First-principles data

Compound & System & Method & Remark & Ground-state q_Bader(Hf) [e] & Final-state Bader charge of Hf, including the core-hole charge [e] \\
\hline
bare m-HfO2(001) surface & surface Hf atom (bonded to 6 O; 0.9 Å below the adsorbate-free surface's top heavy atom) beside reacted SiHMe3 (split into C3H9Si (on Hf and O) and H (on Hf)), θ = 0.95 nm⁻² & r²SCAN on r²SCAN+rVV10 geometries & the surface is metastable, as it has a lower form; other products may be lower & 2.63 & 2.77 \\